{"compound": "FeCoSn2Si2", "space_group": "C2", "method": "r2SCAN", "remark": "doubtful: the cell and its end members may not have kept one structure", "energy of mixing from FeCoSn4 and FeCoSi4 in the I422 structure [meV/atom]": 203.3}